Simulation summary

Within r2SCAN ΔSCF on r2SCAN+rVV10 geometries, an N atom (bonded to 3 Si, and to Si of the surface) of intact adsorbed trisilylamine on dried amorphous SiO2, with strained, exposed Si and 1.4 free OH per nm² (coverage 0.69 per nm²) (remark: its lab check passed, but had no case like this; one small patch, and a learned potential made the glass; the surface is metastable, as it has a lower form; at best metastable, as a reacted form is lower) is found to have a core-level N 1s binding energy (from the vacuum level of the adsorbate-free surface, calibrated to one measured line) of 405.36 eV.
Within r2SCAN ΔSCF on r2SCAN+rVV10 geometries, an N atom (bonded to 3 F, and to Hf of the surface) of intact adsorbed NF3 on OH-terminated m-HfO2(-111) (terminal OH: 2.3 nm⁻², bridging OH: 2.3 nm⁻²) (surface concentration Γ = 0.76 nm⁻²) (remark: its lab check passed, but had no case like this; at best metastable, as a reacted form is lower; less sure, as electrons probably drifted into a level that the hole pulls down) is found to have a core-level N 1s binding energy (from the vacuum level of the adsorbate-free surface, calibrated to one measured line) of 412.49 eV.
GaN(0001), with three F for every four top Ga atoms was studied in HSE06 ΔSCF on r2SCAN+rVV10 geometries (remark: its lab check passed, but had no case like this; the slab has an unscreened polarization field), where its core-level N 1s binding energy (interior line, about 6 Å deep, from the vacuum level, calibrated to one measured line) equals 404.29 eV.
Within PBEsol ΔSCF on r2SCAN+rVV10 geometries, an N atom (in C6H18N3Sn; bonded to 2 C and Sn; one of 2 alike) of reacted Sn(NMe2)4 (split into C6H18N3Sn (on Al and Ru) and C2H6N (on Al and Ru)) on pristine RuAl (110) facet (surface concentration Γ = 1.00 nm⁻²) (remark: its lab check passed, but had no case like this; other products may be lower) is found to have a core-level N 1s binding energy (from the Fermi level, calibrated to one measured line) of 397.79 eV.
Within r2SCAN ΔSCF on r2SCAN+rVV10 geometries, an N atom (bonded to 2 C and Si, and to Si of the surface) of intact adsorbed SiH(NMe2)3 on bare (010) surface of NiSi (space group Pnma, b < a and b < c) (surface concentration Γ = 0.89 nm⁻²) (remark: its lab check passed, but had no case like this; the thin slab distorts; the surface is metastable, as it has a lower form; at best metastable, as a reacted form is lower) is found to have a core-level N 1s binding energy (from the Fermi level, calibrated to one measured line) of 399.81 eV.
Within PBEsol ΔSCF on r2SCAN geometries, an N atom (bonded to 6 Ti at 2.11 to 2.13 Å; 4.2 Å into the electrode from the electrode's outer plane) in a stack of amorphous Al2O3 between TiN(001) electrodes (remark: atoms' shifts narrowly missed their lab check; one small model of the interface; the stack has a lower, rebuilt form) is found to have a core-level N 1s binding energy (from the Fermi level, calibrated to one measured line) of 397.37 eV, a core-level N 1s binding-energy shift (relative to the mean line inside the electrode) of 0.00 eV, an initial-state part of the N 1s shift (relative to the mean line inside the electrode) of 0.00 eV and a final-state (screening) part of the N 1s shift (relative to the mean line inside the electrode) of 0.00 eV.
An N atom (bonded to 3 Mo of the surface) of adsorbed atomic N on pristine Mo(110) (surface concentration Γ = 0.89 nm⁻²) was studied in r2SCAN ΔSCF on r2SCAN+rVV10 geometries, where its core-level N 1s binding energy (from the Fermi level, calibrated to one measured line) equals 396.36 eV.
Within r2SCAN ΔSCF on r2SCAN+rVV10 geometries, an N atom (in C6H18HfN3; bonded to 2 C and Hf) of the adsorbed product of the step Hf(NMe2)4 → Hf(NMe2)3* + NMe2* on pristine TiN (100) facet (surface concentration Γ = 0.86 nm⁻²) (remark: its lab check passed, but had no case like this; the program warned about the relaxation's electronic state; the product may have lower forms; the hole is probably overscreened in this small cell) is found to have a core-level N 1s binding energy (from the Fermi level, calibrated to one measured line) of 399.19 eV, a core-level N 1s binding-energy shift (relative to the substrate's own line) of 1.97 eV and a final-state (screening) part of the N 1s shift (relative to the substrate's own line) of 1.38 eV.
An N atom (in C8H25HfN4; bonded to 2 C and Hf; one of 3 alike) of reacted Hf(NMe2)4 (turned into C8H25HfN4 (with H from the slab, on O)) on OH- and NH-covered beta-phase Si3N4(0001) (6.0 and 6.0 per nm², respectively) (surface concentration Γ = 0.67 nm⁻²) was studied in r2SCAN ΔSCF on r2SCAN+rVV10 geometries (remark: its lab check passed, but had no case like this; the surface is metastable, as it has a lower form; other products may be lower), where its core-level N 1s binding energy (from the vacuum level of the adsorbate-free surface, calibrated to one measured line) equals 402.85 eV, its core-level N 1s binding-energy shift (relative to the substrate's own line) equals 0.03 eV, its initial-state part of the N 1s shift (relative to the substrate's own line) equals -0.32 eV and its final-state (screening) part of the N 1s shift (relative to the substrate's own line) equals 0.35 eV.
An N atom (bonded to 2 C) of intact adsorbed 1,2,4-triazole on bare Cu(111) (coverage 1.14 per nm²) was studied in RPBE ΔSCF on r2SCAN+rVV10 geometries (remark: its lab check passed, but had no case like this; a charge-transfer final state, so the main line may lie higher), where its core-level N 1s binding energy (from the Fermi level, calibrated to one measured line) equals 399.25 eV.
An N atom (bonded to 5 Ta at 2.11 to 2.33 Å; in the electrode's outer plane) in a stack of amorphous HfO2 sandwiched between TaN(001) electrodes with 4.8 additional O atoms/nm² was studied in LAK ΔSCF on r2SCAN geometries (remark: atoms' shifts narrowly missed their lab check; one small model of the interface; the stack has a lower, rebuilt form), where its core-level N 1s binding energy (from the Fermi level, calibrated to one measured line) equals 397.92 eV and its core-level N 1s binding-energy shift (relative to the mean line inside the electrode) equals -0.05 eV.
An N atom (bonded to 6 Ti at 1.97 to 2.46 Å; 2.1 Å from the defect's centre; 4.0 Å into the electrode from the electrode's outer plane) at interstitial O (3.2 Å into the electrode from the electrode's outer plane) in a stack of amorphous HfO2 between TiN(001) electrodes was studied in LAK ΔSCF on r2SCAN geometries (remark: atoms' shifts narrowly missed their lab check; one small model of the interface; the stack has a lower, rebuilt form), where its core-level N 1s binding energy (from the Fermi level, calibrated to one measured line) equals 396.25 eV and its core-level N 1s binding-energy shift (relative to the mean line inside the electrode without the defect) equals -0.81 eV.
A surface N atom (bonded to 3 Al, and to Si of the adsorbate; 0.2 Å above the adsorbate-free surface's top heavy atom) beside reacted SiMe4 (split into C3H9Si (on Al and N) and CH3 (on Al)) on pristine AlN (10-10) facet (surface concentration Γ = 1.08 nm⁻²) was studied in r2SCAN ΔSCF on r2SCAN+rVV10 geometries (remark: its lab check passed, but had no case like this; other products may be lower), where its core-level N 1s binding energy (from the vacuum level of the adsorbate-free surface, calibrated to one measured line) equals 401.94 eV, its core-level N 1s binding-energy shift (relative to the substrate's own line) equals 0.83 eV, its initial-state part of the N 1s shift (relative to the substrate's own line) equals 0.66 eV and its final-state (screening) part of the N 1s shift (relative to the substrate's own line) equals 0.17 eV.
Within PBEsol ΔSCF on r2SCAN+rVV10 geometries, an N atom (bonded to 2 C and Si, and to Al of the surface) of intact adsorbed SiMe2(NMe2)2 on a-Al2O3 functionalized with OH at 7.2 groups/nm² (surface concentration Γ = 0.90 nm⁻²) (remark: its lab check passed, but had no case like this; one small patch, and a learned potential made the glass; the surface is metastable, as it has a lower form) is found to have a core-level N 1s binding energy (from the vacuum level of the adsorbate-free surface, calibrated to one measured line) of 405.12 eV.
Within RPBE ΔSCF on r2SCAN+rVV10 geometries, an N atom (bonded to 2 C and Hf; one of 2 alike) of intact adsorbed Hf(NMe2)4 on bare C54-TiSi2(001) (coverage 0.64 per nm²) (remark: its lab check passed, but had no case like this; the thin slab distorts; the surface is metastable, as it has a lower form) is found to have a core-level N 1s binding energy (from the Fermi level, calibrated to one measured line) of 398.22 eV.
An N atom (bonded to 2 C and Ta; N-C 1.40 to 1.46 Å, N-Ta 2.07 Å; one of 3 alike) of intact adsorbed Ta(NMe2)5 on Ir(111) slab with a p(2×2) array of O adatoms in threefold fcc positions (¼ monolayer) (surface concentration Γ = 0.98 nm⁻²) was studied in RPBE ΔSCF on r2SCAN+rVV10 geometries (remark: its lab check passed, but had no case like this; at best metastable, as a reacted form is lower), where its core-level N 1s binding energy (from the Fermi level, calibrated to one measured line) equals 397.77 eV.
Within PBEsol ΔSCF on r2SCAN+rVV10 geometries, an N atom (in C6H18N3Si; bonded to 2 C and Si; one of 3 alike) of reacted SiH(NMe2)3 (split into C6H18N3Si (on O) and H (on Ru)) on Ru(0001), with a quarter layer of O in hcp hollows (2×2) (coverage 0.99 per nm²) (remark: its lab check passed, but had no case like this; other products may be lower; the hole is probably overscreened in this small cell) is found to have a core-level N 1s binding energy (from the Fermi level, calibrated to one measured line) of 399.01 eV.
θ-TaN(0001), with a full layer of NH in the places of the next N was studied in RPBE ΔSCF on r2SCAN+rVV10 geometries (remark: its lab check passed, but had no case like this; an idealized termination), where its core-level N 1s binding energy (interior line, in the bulk, from the Fermi level, calibrated to one measured line) equals 398.02 eV.
Within PBEsol ΔSCF on r2SCAN+rVV10 geometries, an N atom (bonded to N, and to 3 W of the surface; one of 2 alike) of intact adsorbed N2 on pristine W(110) (surface concentration Γ = 0.88 nm⁻²) (remark: its lab check passed, but had no case like this) is found to have a core-level N 1s binding energy (from the Fermi level, calibrated to one measured line) of 398.77 eV.
An N atom (in C10H30N5Ta; bonded to 2 C and Ta, and to Ga of the surface; one of 2 alike) of reacted Ta(NMe2)5 (split into C8H24N4Ta (on Ga and O) and C2H6N (on Ga)) on clean amorphous InGaZnO4 surface (surface concentration Γ = 0.86 nm⁻²) was studied in HSE06 ΔSCF on r2SCAN+rVV10 geometries (remark: its lab check passed, but had no case like this; one small patch, and a learned potential made the glass; other products may be lower), where its core-level N 1s binding energy (from the vacuum level of the adsorbate-free surface, calibrated to one measured line) equals 404.35 eV.
Within HSE06 ΔSCF on r2SCAN+rVV10 geometries, an N atom (in C2H6N; bonded to 2 C, and to 2 La of the surface) of the adsorbed product of the step SiMe3(NMe2) → SiMe3* + NMe2* on bare hexagonal La2O3(0001) (coverage 0.83 per nm²) (remark: its lab check passed, but had no case like this; the product may have lower forms; a little less sure, as it converged slowly) is found to have a core-level N 1s binding energy (from the vacuum level of the adsorbate-free surface, calibrated to one measured line) of 401.64 eV.
Within r2SCAN ΔSCF on r2SCAN+rVV10 geometries, an N atom (bonded to 2 C and Si) of intact adsorbed SiH(NMe2)3 on bare Si(100) slab with p(2×2) dimer buckling (surface concentration Γ = 0.85 nm⁻²) (remark: its lab check passed, but had no case like this; at best metastable, as a reacted form is lower) is found to have a core-level N 1s binding energy (from the vacuum level of the adsorbate-free surface, calibrated to one measured line) of 405.42 eV.
Within r2SCAN ΔSCF on r2SCAN+rVV10 geometries, an N atom (bonded to H, N and C) of gaseous methylhydrazine (MeNHNH2) (isolated gas-phase molecule) is found to have a core-level N 1s binding energy (from the vacuum level, calibrated to one measured line) of 405.71 eV, a core-level N 1s binding-energy shift (relative to N bonded to 3 H in gaseous NH3) of 0.19 eV, an initial-state part of the N 1s shift (relative to N bonded to 3 H in gaseous NH3) of 0.95 eV and a final-state (screening) part of the N 1s shift (relative to N bonded to 3 H in gaseous NH3) of -0.76 eV.
Within HSE06 ΔSCF on r2SCAN+rVV10 geometries, an N atom (in C3H8N; bonded to 2 C, and to Ge of the surface) of the adsorbed product of the step Hf(NEtMe)4 → Hf(NEtMe)3* + NEtMe* on bare Ge(100) slab with p(2×2) dimer buckling (surface concentration Γ = 0.78 nm⁻²) (remark: its lab check passed, but had no case like this; the product may have lower forms) is found to have a core-level N 1s binding energy (from the vacuum level of the adsorbate-free surface, calibrated to one measured line) of 402.40 eV.
An N atom (bonded to 2 C and Al; one of 4 alike) of gaseous tris(dimethylamido)aluminium dimer ([Al(NMe2)3]2) (isolated gas-phase molecule) was studied in RPBE ΔSCF on r2SCAN+rVV10 geometries (remark: its lab check passed, but lacked some of these elements), where its core-level N 1s binding energy (from the vacuum level, calibrated to one measured line) equals 402.91 eV and its core-level N 1s binding-energy shift (relative to N bonded to 3 H in gaseous NH3) equals -2.61 eV.
Within HSE06 ΔSCF on r2SCAN+rVV10 geometries, an N atom (bonded to 2 C and Si) of intact adsorbed SiH3(NiPr2) on pristine MgO (100) facet (surface concentration Γ = 0.71 nm⁻²) (remark: its lab check passed, but had no case like this) is found to have a core-level N 1s binding energy (from the vacuum level of the adsorbate-free surface, calibrated to one measured line) of 402.33 eV.
Within HSE06 ΔSCF, an added N atom (bonded to 3 C at 1.55 to 1.59 Å; 3.2 Å into the 4H-SiC from the interface at the Si face (0001) of 4H-SiC) at a C vacancy with 3 N in place of 3 Si beside it (charge +3; 3.7 Å into the 4H-SiC from the interface at the Si face (0001) of 4H-SiC) in a stack of SiO2 on the polar faces of 4H-SiC (remark: atoms' shifts narrowly missed their lab check; one small model of the interface; includes a wider rearrangement of the stack; atoms move off their sites) is found to have a core-level N 1s binding energy (from the valence band maximum of 4H-SiC, calibrated to one measured line) of 398.73 eV.
The mean line of the regular N atoms inside the amorphous Si3N4 in a stack of Si3N4 on GaN(1-100) was studied in r2SCAN ΔSCF on HSE06 geometries (remark: one small model of the interface; includes this model's interface dipole), where its core-level N 1s binding energy (from the valence band maximum of GaN, calibrated to one measured line) equals 395.44 eV.
Within HSE06 ΔSCF on r2SCAN+rVV10 geometries, an N atom (bonded to 2 H and C) of gaseous aniline (isolated gas-phase molecule) is found to have a core-level N 1s binding energy (from the vacuum level, calibrated to one measured line) of 405.28 eV and a core-level N 1s binding-energy shift (relative to N bonded to 3 H in gaseous NH3) of -0.24 eV.